When neutral O at an interstitial site (O_i) in rhombohedral NbMo6 (space group No. 148) (35 atoms per supercell) is calculated with HSE06 hybrid DFT, the density of states within about 0.4 eV of the Fermi energy is 0.456 states/eV per atom.
We ran GFN1-xTB (tight binding) on N substituting for C (N_C) in tetragonal Ge2C (space group No. 119) (x_N = 10%) (remark: doubtful: the average over energy may be far from the value at the Fermi level itself, and can even change the other way) and found that its density of states within about 0.4 eV of the Fermi energy is 0.114 states/eV per atom.
When Ge substituting for Si (Ge_Si) (site 4 of 4) in monoclinic Co5Ni3Si4 (space group No. 6) (sublattice concentration 1/8) is calculated with r2SCAN meta-GGA, the density of states within about 0.4 eV of the Fermi energy is 0.777 states/eV per atom.
When I substituting for Te (I_Te) (site 1 of 2) in monoclinic Sn5Te6 (space group No. 12) (sublattice concentration 1/18) is calculated with MS-PBEl, the density of states within about 0.4 eV of the Fermi energy is 0.467 states/eV per atom.
When a neutral Ge-site vacancy (V_Ge) (site 4 of 4) in monoclinic ordered Sn0.2Ge0.8 (space group No. 12) (30 atoms per supercell) is calculated with HSE06 hybrid DFT, the density of states within about 0.4 eV of the Fermi energy is 0.192 states/eV per atom.
When a neutral Ti vacancy in Ti2RuPt5 (space group Pbam) (32-atom cell) is calculated with OFR2, the density of states within about 0.4 eV of the Fermi energy is 0.649 states/eV per atom.
When a neutral Ir-site vacancy (V_Ir) in tetragonal Cr5Ir (space group No. 123) (24 atoms per supercell) is calculated with SCAN+rVV10 (remark: doubtful), the density of states within about 0.4 eV of the Fermi energy is 0.533 states/eV per atom, the spin polarization ratio near the Fermi energy is 29.28 %, the net spin magnetic moment per cell is 8.865 μB and the max. atomic spin moment ms is 2.176 μB.
We ran r2SCAN meta-GGA on Bi substituting for Sn (Bi_Sn) (next to 2 S and 4 Te) in monoclinic TiSn3S4Te4 (space group No. 5) (sublattice concentration 1/6) and found that its density of states within about 0.4 eV of the Fermi energy is 0.322 states/eV per atom.
We ran r²SCAN+D3(BJ)+SOC on a neutral Si-site vacancy (V_Si) in tetragonal ScNb2Si2 (space group No. 127) (30 atoms per supercell) and found that its density of states within about 0.4 eV of the Fermi energy is 0.619 states/eV per atom.
When neutral O at an interstitial site (O_i) in hexagonal HfMo2N3 (space group No. 182) (36 atoms per supercell) is calculated with r2SCAN meta-GGA, the density of states within about 0.4 eV of the Fermi energy is 0.320 states/eV per atom.
When triclinic Zr2Ni2P3 (space group No. 2) is calculated with r2SCAN meta-GGA, the density of states within about 0.4 eV of the Fermi energy is 0.424 states/eV per atom.
We ran DFT (PBEsol) on As substituting for Sb (3-fold site) in KV3Sb5 (space group P6/mmm) (1 in 15) and found that its density of states within about 0.4 eV of the Fermi energy is 0.591 states/eV per atom.
When neutral N at an interstitial site (N_i) in hexagonal Ni3InSn5 (space group No. 191) (27 atoms per supercell) is calculated with r²SCAN+SOC, the density of states within about 0.4 eV of the Fermi energy is 0.506 states/eV per atom.
We ran r²SCAN+SOC on a neutral Ta-site vacancy (V_Ta) in tetragonal TaW4 (space group No. 87) (25 atoms per supercell) and found that its density of states within about 0.4 eV of the Fermi energy is 0.484 states/eV per atom.
We ran HSE06 hybrid DFT on Mo substituting for Sn (Mo_Sn) in cubic Ti3Sn (space group No. 221) (sublattice concentration 1/8) and found that its density of states within about 0.4 eV of the Fermi energy is 0.850 states/eV per atom.
We ran r²SCAN+SOC on a neutral In-site vacancy (V_In) in hexagonal ordered Sr0.5Ca0.5Pd2In (space group No. 187) (32 atoms per supercell) and found that its density of states within about 0.4 eV of the Fermi energy is 0.418 states/eV per atom.
When neutral Ti on the Al site (Ti_Al) in tetragonal TiAlN2 (space group No. 122) (32 atoms per supercell) is calculated with DFT (PBEsol), the density of states within about 0.4 eV of the Fermi energy is 0.469 states/eV per atom.
When Mo substituting for V in V6WSi (space group Pm-3) (1 in 24) is calculated with HSE12, the density of states within about 0.4 eV of the Fermi energy is 0.484 states/eV per atom.
When hexagonal Mg3Zr (space group No. 194) is calculated with DFT (PBEsol), the density of states within about 0.4 eV of the Fermi energy is 0.671 states/eV per atom.
We ran DFT (PBEsol) on SrAu4In (space group F-43m) and found that its density of states within about 0.4 eV of the Fermi energy is 0.479 states/eV per atom, its isotropic shear modulus μ (Hill approximation) is 20.50 GPa, its Hill Young's modulus EH is 57.54 GPa, its single-crystal elastic constant C11 is 117.0 GPa, its single-crystal elastic constant C12 is 90.52 GPa and its single-crystal elastic constant C44 is 27.49 GPa.
We ran r²SCAN+rVV10 on a neutral Se vacancy (site 1 of 2) in Sc4TeSe3 (space group Pmmm) (32-atom cell) and found that its density of states within about 0.4 eV of the Fermi energy is 0.656 states/eV per atom.
When hexagonal Y2RuFe3 (space group No. 194) is calculated with DFT (PBEsol), the density of states within about 0.4 eV of the Fermi energy is 1.075 states/eV per atom, the spin polarization ratio near the Fermi energy is -18.16 % and the max. atomic spin moment ms is 1.739 μB.
When Ga substituting for Ta (Ga_Ta) (site 1 of 3) in 4Ha-TaSe2 (x_Ga = 6.25%) is calculated with r²SCAN+D3(BJ), the density of states within about 0.4 eV of the Fermi energy is 0.561 states/eV per atom.
When Fe substituting for Mn (Fe_Mn) in tetragonal TiVCrMn (space group No. 99) (sublattice concentration 1/8) is calculated with r2SCAN meta-GGA, the density of states within about 0.4 eV of the Fermi energy is 1.051 states/eV per atom.